Calculated properties

1. defect chalcopyrite HgIn<sub>2</sub>Te<sub>4</sub> (I-4): HSE complexity factor of the electrons in HSE06 0.9, electron mass in HSE06, in the lightest direction 0.10 mₑ, electron mass in HSE06, in the heaviest direction 0.15 mₑ, least vertical distance from the electrons' band to the next, near its edge, in HSE06 0.75 eV, assured complexity factor of the electrons in HSE06 0.9, assured density-of-states mass of the electrons in HSE06 0.11 mₑ
2. chalcopyrite cadmium germanium phosphide (I-42d), bands: hse06, direction: fastest, kelvin: 300, field: 100, length: 50, height: 0.45: ensemble Monte Carlo (on r²SCAN's valleys corrected by HSE06, with an input set by hand) (remark: with an input chosen by hand) maximum drift velocity of electrons 1.937 10⁷ cm/s, field at which electrons reach 90% of their maximum velocity 6.9 kV/cm, field at the electrons' peak velocity 9.7 kV/cm, fall of the electrons' velocity between the field of its maximum and twice that field 34 %, drift velocity of electrons at 100 kV/cm 0.62 10⁷ cm/s, mean energy of electrons at 100 kV/cm 0.544 eV
3. In<sub>2</sub>Sn<sub>3</sub>Bi<sub>2</sub> (Pnnm): r²SCAN+rVV10 volume 28.6 Å³ per atom
4. diniobium carbide (Pnma): r²SCAN shear modulus 127 GPa, Young's modulus 323 GPa
5. Cd<sub>2</sub>UO<sub>5</sub> (C2/c): r²SCAN computed band gap 2.26 eV
6. YWN<sub>2</sub> (Pnma), temperature: 300, mass of: W, mass: 96.0: Boltzmann equation in r²SCAN, with W's mass set to 96 (remark: without scattering by electrons; metallic, and in good metals electrons carry most of the heat; the lattice part leaves out scattering by electrons, so may be too high) lattice thermal conductivity along b at 300 K by the Boltzmann equation in r2SCAN, with one element's mass changed 35.83 W/(m K), lattice thermal conductivity along c at 300 K by the Boltzmann equation in r2SCAN, with one element's mass changed 21.42 W/(m K)
7. PdCu<sub>5</sub>Ga<sub>2</sub> (Pbam), (201) slab: r²SCAN work function 4.80 eV
8. LiCuCO<sub>3</sub> (Ibca): HSE computed band gap 4.31 eV
9. PtSiSb (Pbca): r²SCAN+rVV10 lattice thermal conductivity along a at 300 K by the Boltzmann equation in r2SCAN 21.21 W/(m K), lattice thermal conductivity along b at 300 K by the Boltzmann equation in r2SCAN 16.05 W/(m K), lattice thermal conductivity along c at 300 K by the Boltzmann equation in r2SCAN 12.53 W/(m K), free path beyond which half of the heat is carried at 300 K by the Boltzmann equation in r2SCAN 125.3 nm, mean lattice thermal conductivity with one isotope of each element at 300 K by the Boltzmann equation in r2SCAN 16.81 W/(m K), share of the heat-carrying phonons' scattering that is by four-phonon collisions at 300 K by the Boltzmann equation in r2SCAN 3.1 %
10. CuNiSbS3 (P212121): r²SCAN+rVV10 density 5.13 g/cm³, energy above competing phases -5 meV/atom, cohesive energy 3.91 eV/atom; vs experimental value: density = 4.966 g/cm³ (lapieite, calculated from X-ray cell)
11. Ni2MnTe3 (P63/mmc): r²SCAN+rVV10 magnetic moment 0.00 μB per atom
12. NdHBr2 (P63/mmc): the free ion's multiplets free f ion's effective moment at 300 K 3.7 μB
13. Nd3Au3Bi4 (I-43d): r²SCAN+rVV10 (remark: 4f levels left out) computed band gap 0.59 eV
14. monoclinic LiVO3 (C2/c): r²SCAN electronic permittivity by r2SCAN 3.66
15. Y<sub>2</sub>MgGa<sub>2</sub> (P4/mbm), (201) slab: GGA-PBEsol work function 3.76 eV
16. Sb<sub>2</sub>O(SO<sub>4</sub>)(TeO<sub>3</sub>) (P-1): r²SCAN with the gap of HSE06, with independent particles film's extinction coefficient k at 365 nm 0.00, film's refractive index n at 365 nm 2.10